Calculated properties

low-density amorphous InGaZnO4 (4.75 g/cm³), In atom (bonded to 4 O at 2.06 to 2.12 Å), defect-free, quenched sample 8 by DFT-r2SCAN (remark: such values missed their lab check, which had only other elements; a learned potential made the glass) -> quadrupole coupling C_Q of ¹¹⁵In -206 MHz, field-gradient asymmetry η 0.34
amorphous ternary oxide containing indium and gallium in a mole ratio of 3 to 1, In atom (bonded to 6 O; 3.62 Å from the defect) at an O vacancy holding one H (charge +1; as H on metal; the missing O was bonded to 3 In and 1 Ga; nearest metals Ga at 1.8 Å, In at 2.3 Å, In at 2.4 Å, In at 2.8 Å and In at 3.7 Å) by DFT-r2SCAN (remark: such values missed their lab check, which had only other elements; a learned potential made the glass) -> quadrupole coupling C_Q of ¹¹⁵In 296 MHz, field-gradient asymmetry η 0.13
amorphous In-Ga-Zn oxide (In:Ga:Zn = 3:1:1), In atom (bonded to 5 O; to 6 O without the defect; 2.39 Å from the defect) at an O vacancy (charge +2; the missing O was bonded to 2 In, 1 Ga and 1 Zn; nearest metals Zn at 2.1 Å, In at 2.4 Å, Ga at 2.5 Å, In at 2.7 Å and Zn at 3.3 Å) by LAK on r²SCAN geometries (remark: such values missed their lab check, which had only other elements; a learned potential made the glass; includes a lasting rearrangement of the glass) -> quadrupole coupling C_Q of ¹¹⁵In -157 MHz
amorphous 3:1:2 indium-gallium-zinc oxide, In atom (bonded to 5 O at 2.06 to 2.31 Å), defect-free, quenched sample 5 by HSE06 on r²SCAN geometries (remark: such values missed their lab check, which had only other elements; a learned potential made the glass; the sign means little, as η is near 1) -> quadrupole coupling C_Q of ¹¹⁵In 127 MHz
amorphous ternary oxide containing indium and zinc in a mole ratio of 1 to 1, In atom (bonded to 6 O; 3.81 Å from the defect) at interstitial H (charge -1; as H on metal; nearest metals In at 1.7 Å, In at 1.9 Å, In at 2.7 Å, In at 2.8 Å and In at 3.4 Å) by LAK on r²SCAN geometries (remark: such values missed their lab check, which had only other elements; a learned potential made the glass; usually not the lowest form at this charge) -> quadrupole coupling C_Q of ¹¹⁵In 241 MHz
amorphous 1:1:2 indium-gallium-zinc oxide, In atom (with a share of the trapped electrons; neighbours O at 2.12, 2.20, 2.26, 2.28 and 2.32 Å; nearest metal Ga at 2.93 Å; 3.22 Å from the defect) at interstitial H (charge -1; as a hydroxyl; nearest metals Zn at 2.3 Å, In at 2.5 Å, In at 2.8 Å, Zn at 2.8 Å and Ga at 3.1 Å) by HSE06 on r²SCAN geometries (remark: such values missed their lab check, which had only other elements; a learned potential made the glass; it may ionize in a larger cell; metals trap two of the electrons, and in HSE06 such forms are almost never as stable as charge +1; includes a lasting rearrangement of the glass) -> quadrupole coupling C_Q of ¹¹⁵In 106 MHz, field-gradient asymmetry η 0.41
amorphous ternary oxide containing indium and gallium in a mole ratio of 1 to 2, In atom (bonded to 5 O; 3.86 Å from the defect) at an O vacancy (charge 0; the missing O was bonded to 1 In and 2 Ga; nearest metals Ga at 1.6 Å, Ga at 1.8 Å, In at 2.2 Å, Ga at 3.2 Å and Ga at 3.5 Å) by HSE06 on r²SCAN geometries (remark: such values missed their lab check, which had only other elements; a learned potential made the glass) -> quadrupole coupling C_Q of ¹¹⁵In -262 MHz
amorphous ternary oxide containing indium and zinc in a mole ratio of 5 to 1, In atom (bonded to 6 O; to 5 O without the defect; 3.30 Å from the defect) at an O vacancy holding one H (charge +1; as H on metal; the missing O was bonded to 3 In and 1 Zn; nearest metals In at 2.0 Å, Zn at 2.5 Å, In at 2.6 Å, In at 2.8 Å and In at 3.0 Å) by LAK on r²SCAN geometries (remark: such values missed their lab check, which had only other elements; a learned potential made the glass; the sign means little, as η is near 1) -> quadrupole coupling C_Q of ¹¹⁵In 229 MHz
amorphous 2:1:1 indium-gallium-zinc oxide, In atom (bonded to 4 O and 1 H; to 5 O without the defect; 2.17 Å from the defect) at an O vacancy holding one H (charge +1; as H on metal; the missing O was bonded to 3 In and 1 Zn; nearest metals Zn at 1.9 Å, In at 2.2 Å, In at 2.4 Å, In at 2.6 Å and In at 3.5 Å) by HSE06 on r²SCAN geometries (remark: such values missed their lab check, which had only other elements; a learned potential made the glass) -> quadrupole coupling C_Q of ¹¹⁵In 422 MHz
amorphous ternary oxide containing indium and gallium in a mole ratio of 1 to 1, In atom (bonded to 6 O at 2.10 to 2.32 Å), defect-free, quenched sample 1 by LAK on r²SCAN geometries (remark: such values missed their lab check, which had only other elements; a learned potential made the glass) -> quadrupole coupling C_Q of ¹¹⁵In 247 MHz
amorphous 5:1:3 indium-gallium-zinc oxide, In atom (bonded to 6 O at 2.08 to 2.39 Å), defect-free, quenched sample 2 by HSE06 on r²SCAN geometries (remark: such values missed their lab check, which had only other elements; a learned potential made the glass) -> quadrupole coupling C_Q of ¹¹⁵In -108 MHz
amorphous 2:1:3 indium-gallium-zinc oxide, In atom (bonded to 6 O; 2.73 Å from the defect) at interstitial H (charge -1; as a hydroxyl; nearest metals Zn at 2.4 Å, Zn at 2.5 Å, In at 2.6 Å, In at 2.6 Å and In at 2.7 Å) by LAK on r²SCAN geometries (remark: such values missed their lab check, which had only other elements; a learned potential made the glass; metals trap two of the electrons, and in HSE06 such forms are almost never as stable as charge +1; includes a lasting rearrangement of the glass) -> quadrupole coupling C_Q of ¹¹⁵In 189 MHz